{"formula": "CH3N(CH)CHC(CH2)O/NiSi(010) (Ni/Si-terminated, axis convention b < a < c)", "xc": "rev-vdW-DF2", "minimum bond length from adsorbed-species carbon to surface silicon [Å]": 1.86, "minimum bond length from adsorbed-species carbon to surface nickel [Å]": 2.19, "minimum bond length from adsorbed-species oxygen to surface silicon [Å]": 1.73, "longest intra-adsorbate C-N bond length [Å]": 1.46, "longest C-C bond length in the adsorbate [Å]": 1.47, "length of the C–O bond in the adsorbed state [Å]": 1.33}
{"formula": "In-Ga-Zn oxide (amorphous, 1:3:6 metal atomic ratio)", "case": "In atom (bonded to 6 O at 2.11 to 2.37 Å), defect-free, quenched sample 6", "xc": "r2SCAN", "remark": "such values missed their lab check, which had only other elements; a learned potential made the glass", "¹¹⁵In C_Q [MHz]": 187, "η_Q": 0.85}
{"formula": "wurtzite ZnO", "sg": "P63mc", "case": "S on O's site next to S on O's site, in its lowest form at each charge", "xc": "HSE06", "remark": "the pair may not be bound; not checked against measurements", "Fermi level above E_V at which the stable charge state changes between +2 and 0, for a hydrostatic volume change of -1.5% [eV]": 0.552, "Fermi level above E_V at which the stable charge state changes between +2 and 0, for a hydrostatic volume change of +1.5% [eV]": 0.615, "(+2/0) charge transition level above the VBM at -2% biaxial strain in the (001) plane [eV]": 0.602, "(+2/0) charge transition level above the VBM at +2% biaxial strain in the (001) plane [eV]": 0.599, "Fermi level above E_V at which the stable charge state changes between +2 and 0, for the lowest-energy defect orientation at -1% strain under uniaxial stress along [100] [eV]": 0.605, "Fermi level above E_V at which the stable charge state changes between +2 and 0, for the lowest-energy defect orientation at +1% strain under uniaxial stress along [100] [eV]": 0.586}
{"formula": "α-cristobalite SiO2(101) with 4.9 OCH3 per nm²", "case": "one impact of a neutral 25 eV Ar atom, incident along the normal, aimed at a point 0.1 Å from the highest Si atom, on a line that passes 1.24 Å from H 1.9 Å above the top and 1.33 Å from C 0.8 Å above the top, slab at 0 K, at the moment of the greatest force on the projectile", "xc": "r²SCAN molecular dynamics", "remark": "one trajectory, not a mean", "total force on the impinging particle [eV/Å]": 19.3, "d(projectile–nearest O) [Å]": 1.75, "signed depth of the projectile from the uppermost host atom (positive downward) [Å]": -1.36}
{"formula": "MgZnSe2", "sg": "P-4m2", "case": "Ga on Zn's site, an ordered alloy, with the pure elements as reservoirs", "xc": "HSE06", "remark": "a lower state may be missing; not checked against measurements", "ΔH_f (E_F = E_VBM + E_g/2) [eV]": 0.32, "q minimizing the formation energy E_f(q) at E_F = E_g/2 above the VBM [e]": 1, "ΔE_f(q = +1) with the Fermi energy at the VBM [eV]": -1.16}
{"formula": "α-aluminum(III) oxide", "sg": "R-3c", "case": "iron at the aluminum position, charge +1, 2 unpaired electrons, no free-carrier scattering, 1e20 defects/cm³, averaged over directions", "xc": "r²SCAN + T-matrix and Boltzmann transport", "remark": "this method missed its lab check on dopants that give free carriers; the defect's scattering is probably a little low; leaves out scattering by the defect's spin or reorientation; the change in the bonds probably reaches beyond the atoms calculated", "phonon thermal conductivity at room temperature with defect-induced force-constant changes but no mass difference [W m⁻¹ K⁻¹]": 37.3}
{"formula": "As-vacancy defect near the interface of pseudomorphically strained In0.5Al0.5As on In0.5Ga0.5As(001)", "case": "8.1 Å into the In0.5Al0.5As from interface 2, at a site bonded to 2 Al + 2 In", "xc": "r2SCAN", "remark": "one site in one model; one charge is only metastable; the defect moves or rebonds away from this site; not converged with the cell's size; the same calculation in HSE06 missed its lab check", "trap energy E_T − E_V for the -1/-3 transition, with respect to the In0.5Ga0.5As valence band [eV]": 0.95}
{"formula": "Ag/V(110), single adatom at a close-packed step", "xc": "transition-state theory on PBEsol", "remark": "the same calculation in r2SCAN+rVV10 missed its lab check on barriers; the prefactor is assumed, and may be tenfold off", "exchange rate per path for step descent at 25 °C [s⁻¹]": 48, "exchange rate per path for step descent at 100 °C [s⁻¹]": 5900, "exchange rate per path for step descent at 250 °C [s⁻¹]": 1.4e+06, "exchange rate per path for step descent at 400 °C [s⁻¹]": 3e+07}
{"formula": "diamond cubic elemental silicon", "case": "gold–boron complex (Au(Si)–B(Si)), net spin 2 μB at charge 0 and 3 μB at charge -1", "xc": "HSE06 + one-dimensional multiphonon theory", "remark": "the spin is unsure; the pair isn't bound at some charges; from an extrapolated curve; other routes probably dominate; such values missed their lab check badly, and real capture can be far faster", "direct multiphonon hole capture cross-section at room temperature, charge state -1 [cm²]": 1.2e-20, "direct multiphonon hole capture cross-section at 150 K, charge state -1 [cm²]": 6.5e-23, "direct multiphonon hole capture cross-section at 450 K, charge state -1 [cm²]": 3.7e-19, "direct multiphonon hole capture coefficient at room temperature for the defect in charge state -1 [cm³/s]": 1.9e-13, "E_a of the hole-capture cross-section σ_p(T) around 300 K (initial charge state q = -1) [eV]": 0.22}
{"formula": "gaseous BCl2(NEtMe)", "case": "name: dichloro(ethylmethylamino)borane", "xc": "binary-encounter-Bethe (BEB) theory on G0W0 levels//ωB97X-D3(BJ)", "remark": "not checked against measurements", "peak position of the electron-impact ionization cross section [eV]": 72}
{"formula": "CH3CH(CH2)CH3-covered Al/Cu-terminated θ-CuAl2(101) surface", "case": "1.41 nm² cell", "xc": "RPBE//rev-vdW-DF2", "remark": "not checked against measurements; the surface itself rearranges", "average formation energy per adsorbate with respect to CH4 and H2 gases, 5.0 adsorbates/nm² [eV]": 3.81, "average formation energy per adsorbate with respect to CH4 and H2 gases, 5.7 adsorbates/nm² [eV]": 4.35}
{"formula": "monoclinic zirconium(IV) oxide", "sg": "P2_1/c", "case": "selenium at the oxygen position, charge -1, spin 1/2, on the O site with 3 Zr at a mean 2.09 Å, about C1 symmetry, nucleus: Zr with 7 O at 2.06 to 2.29 Å, 3.13 Å from the atom with the most spin", "xc": "DD-PBE0 on HSE06 geometries", "remark": "hardly checked against measurements for such a metal; much of the isotropic part may be the PAW potential's error; the isotropic part is numerically unsure by about 3 MHz; the orbital term is left out, and may be large; the isotropic part lacks core polarization", "⁹¹Zr Fermi contact term A_iso [MHz]": 30.7}
{"formula": "an O vacancy in amorphous In-Ga-Zn oxide (In:Ga:Zn = 10:1:1)", "case": "177-atom sample no. 7", "xc": "HSE06 (relaxed in HSE06) + transition-state theory with r²SCAN prefactors", "remark": "a learned potential made the glass; not checked against measurements; corrected for the glass's own relaxation", "lg(D / cm² s⁻¹) at 200 °C, Fermi level at E_C, with trapping at charge 0": -14.2}
{"formula": "H abstraction, Mo((CH3)3CN)2(N(CH3)2)2(ads) → Mo(CH3C(CH2)(CH3)N)((CH3)3CN)(N(CH3)2)2(ads) + H(ads), on Mo(110) with 14.3 Al atoms/nm² preadsorbed", "case": "1.75 nm² cell", "xc": "RPBE//rev-vdW-DF2", "remark": "the reactant is unbound in this method, so this means little", "transition-state energy relative to the adsorbed reactant [eV]": 1.34}
{"formula": "CCHCH2CHCCHCH2CO on Pt(111)", "xc": "RPBE//rev-vdW-DF2", "remark": "the same calculation in rev-vdW-DF2 missed its lab check", "ΔE_form with CH4, H2O and H2 gases as the energy reference [eV]": 10.67}
{"formula": "reaction Ir(C2H4)2(Cp)* → Ir(C2H4)2* + (Cp)* on Ir(111) precovered with 5.6 NH per nm²", "case": "1.61 nm² cell", "xc": "RPBE//rev-vdW-DF2", "remark": "counts from the reactant's rearranged layer; the search may have missed a lower arrangement of the layer; a lower path, on which other bonds change too, may exist; the clean surface's value is doubtful; the saddle is mainly another motion than the bond's breaking; it binds differently on the clean surface", "change in apparent activation energy relative to the clean surface, both measured from the gas phase [eV]": 1.54}
{"formula": "MgZnO2 (Pmc2₁) with 12.5% Ce substitution for Mg (2.6×10²¹ cm⁻³)", "case": "ordered alloy, periodic array of neutral dopants, at the undoped r2SCAN lattice", "xc": "r2SCAN", "remark": "not checked against measurements", "spin-orbit correction to the Fermi energy measured from the conduction band minimum of the undoped host with rigid bands at the same electron density [eV]": -0.001}
{"formula": "Ta2N", "sg": "P-31m", "case": "Ge migration by the interstitial mechanism", "xc": "r2SCAN", "remark": "not checked against measurements; a lower, disordered structure isn't counted", "migration energy in the (001) plane [eV]": 1.84, "3D migration barrier [eV]": 2.41, "formation energy of the highest transition state for Ge migration, referenced to bulk Ge [eV]": 7.15, "relative energy of the true interstitial configuration, referenced to the most stable configuration with the atom on a host site [eV]": 0.53, "direct interstitial hopping barrier (no intermediate substitutional configuration) [eV]": 1.32}
{"formula": "reaction Ru(Me-amd)2(CO)2* → Ru(CH3NC(CH3)NCH2)(Me-amd)(CO)2* + H* on Ru(0001) precovered with 15.7 Zn per nm²", "case": "1.59 nm² cell, Me-amd: N,N'-dimethylacetamidinate", "xc": "RPBE//rev-vdW-DF2", "E_a,app (from the gas-phase reactant) [eV]": 1.79}
{"formula": "HCl/Ge(100) at a coverage of 3.1 HCl per nm² (starting from the clean p(2×2) buckled-dimer surface)", "case": "recoil ejection of GeCl from the surface, kick along the outward normal to the group GeCl as a whole, which has 3 Ge-Ge bonds to the surface and whose Ge lies 2.03 Å below the highest atom, 1.28 nm² cell at 0 K, one trajectory after a recoil of 6.964 eV", "xc": "r²SCAN molecular dynamics", "PE gain (t = 16.19 fs) [eV]": 0.88, "PE gain (t = 31.59 fs) [eV]": 2.26, "PE gain (t = 51.39 fs) [eV]": 3.39, "PE gain (t = 73.39 fs) [eV]": 3.94, "PE gain (t = 97.59 fs) [eV]": 4.19, "PE gain (t = 128.39 fs) [eV]": 4.69}
{"formula": "unmodified aluminum (111)", "case": "ordered monolayer of the alcohol C10H5F17O (R-OH → RO* + ½ H2, R = 1H,1H,2H,2H-perfluorodecyl), 2.42 molecules per nm², 1 per cell", "xc": "optB88-vdW on rev-vdW-DF2 geometries", "remark": "this kind of calculation missed its lab check; such changes were mostly too negative; noisy by about 0.05 eV; a thicker slab binds a little more weakly", "change in work function after coating (Δφ) [eV]": -0.49}
{"formula": "glassy TiO2", "case": "one triplet O2 molecule, at one cell's lowest site, centred 1.81 Å from the nearest atom of the undisturbed glass, closest contact O to O 2.44 Å, at rest", "xc": "r²SCAN+rVV10", "remark": "a learned potential made the glass; bonds of the glass change; the search can miss sites where the gas takes an electron or reacts", "ω_harm of the guest (highest mode, fixed host) [cm-1]": 1630, "harmonic wavenumber ν̃ of the 2nd highest guest mode in a rigid glass matrix [cm-1]": 290, "3rd highest harmonic vibrational wavenumber of the guest in the rigid glass [cm-1]": 210, "4th highest harmonic vibrational wavenumber of the guest in the rigid glass [cm-1]": 150, "5th highest harmonic vibrational wavenumber of the guest in the rigid glass [cm-1]": 130, "6th highest harmonic vibrational wavenumber of the guest in the rigid glass [cm-1]": 90}
{"formula": "wurtzite aluminium nitride", "case": "beryllium–vacancy complex (Be(Al)–V(N)), net spin 0 μB at charge 0 and 1 μB at charge -1", "xc": "HISS + one-dimensional multiphonon theory with HSE06 coupling", "remark": "from an extrapolated curve; such values missed their lab check badly, and real capture can be far faster", "σ_n (direct multiphonon, 300 K, q = 0) [cm²]": 1.1e-15}
{"formula": "α-gallium mononitride", "case": "boron–manganese complex (B(Ga)–Mn(Ga)), charge -1, C1 symmetry, local vibrational mode: the 7th highest of 7, in a phonon gap", "xc": "r2SCAN", "fraction of the mode's kinetic energy on one N atom 1.58 Å from the defect B atom": 0.28, "fractional contribution of the defect's boron atom to the kinetic energy of the mode": 0.21, "fraction of the mode's kinetic energy on one N atom 1.66 Å from the defect B atom": 0.14, "fraction of the mode's kinetic energy on one N atom 1.69 Å from the defect B atom": 0.10, "fraction of the mode's kinetic energy on one N atom 1.71 Å from the defect B atom": 0.06, "squared amplitude of the normalized mass-weighted eigenvector on a Mn atom close to the defect": 0.04}